C6H4INO (space group P21) by r2SCAN+D3(BJ) => mean distance from the I site to its first shell of neighbours 2.095 Å
C18H10I2N2 (space group P21/c) by HSE06+D3 => mean distance from the I site to its first shell of neighbours 2.087 Å